First-principles data

The (110) surface plane of perovskite-type Rh3YB was studied in GGA-PBEsol, where its work function equals 4.16 eV. Within r²SCAN, the (0001) surface of NaSiB (P63/mmc) is found to have a surface energy of 0.75 J/m². Within r²SCAN, the (201) surface plane of orthorhombic Th3UC4 (thorium uranium carbide) (Cmmm, orthorhombic) is found to have a surface energy of 0.96 J/m². orthorhombic ThAl2La6BaN6 (Amm2, orthorhombic) was studied in r²SCAN, where its volume equals 21.1 Å³ per atom.